Within DFT (r2SCAN), ZrNbN [P4/nmm, #129] is found to have an electrical resistivity of a square nanowire 8 nm wide at 300 K (r2SCAN) of 33.3 μΩ·cm.